According to PBEsol, Sr2ScAg3 (P4/mmm) has a density of states within about 0.2 eV of the Fermi level of 0.784 states/eV per atom, a shear modulus (Hill average) of 19.84 GPa, a Young's modulus (Hill average) of 52.00 GPa, an elastic constant C11 of 60.96 GPa, an elastic constant C12 of 40.48 GPa and an elastic constant C13 of 32.95 GPa.
At the PBEsol level, RbCl3 (R-3m) shows a mean electron effective mass of 1.52 electron masses.